With r²SCAN, we obtain for LaHfCu10 (space group Pmmm) a DOS at E_F with SOC of 0.60 per eV per atom and an E_coh with spin-orbit coupling of 4.15 eV atom⁻¹.
With HSE06, we obtain for C7H12O10PbS (space group P-1) a calculated VBM–CBM gap of 4.3 eV.
Calculations on CsAcHgS3 (space group P21/m) with r²SCAN+rVV10 yield a mean Bader atomic volume of cesium of 38.2 Å³, a mean Bader atomic volume of mercury of 23.6 Å³, a mean Bader atomic volume of actinium of 25.0 Å³ and a mean Bader atomic volume of sulfur of 34.7 Å³.
With HSE06, we obtain for MgCd2UO6 (space group P21/c) a calculated VBM–CBM gap of 3.5 eV.
Calculations on C8H10Cl2MnN4O2 (space group C2/c) with r²SCAN+rVV10 yield a magnetic moment of 0.0 μB/atom.
With r²SCAN, we obtain for Sc2NiPt (space group Amm2) a bandwidth of hyperbolic dispersion of 0.00 eV and an interband ε_2 averaged over 800–2500 nm of 30.
Calculations on Pt7ZnGe2 (space group I4/mmm) with r²SCAN yield a number of electrons in occupied 5d states per Pt atom of 9.1, a centre of gravity of the occupied Pt 5d states with respect to the Fermi energy of -3.40 eV, a number of electrons in occupied 3d states per Zn atom of 10, a centre of gravity of the occupied Zn 3d states with respect to the Fermi energy of -7.05 eV, a number of electrons in occupied 4s states per Ge atom of 1.4 and a centre of gravity of the occupied Ge 4s states with respect to the Fermi energy of -10.23 eV.
With r²SCAN+rVV10, we obtain for C12H16NiO2S8 (space group P-1) a band gap pressure coefficient of -65.5 meV/GPa, a calculated hydrostatic deformation potential of the gap (dE_g/dlnV) of 0.76 eV, a calculated logarithmic volume derivative of the minimum direct bandgap of 0.76 eV and an incompressibility K of 11.6 GPa.
Calculations on Ta2VO6 (space group C2/m) with r²SCAN+U yield a C46 of 8.5 GPa.
With r²SCAN, we obtain for SrIr4Ge6 (space group I-42m) an EFG V_zz (Sr) of 9.84 ×10²¹ V/m², an EFG asymmetry parameter η at the Sr site of 0.00, a Sr NQCC (absolute value) of 72.6 MHz and a Sr NQR frequency ν_NQR (highest line) of 12.1 MHz.
With r²SCAN+rVV10, we obtain for InSeF (space group C2/m) an effective hole mass parallel to b of 0.28 m_e, a hole effective mass along a direction 16° from [101] of 1.9 m_e and a m_h at 22° to [001] of 10 m_e.
Calculations on Cu2ICl3 (space group Pm) with HSE06 yield a calculated VBM–CBM gap of 1.4 eV.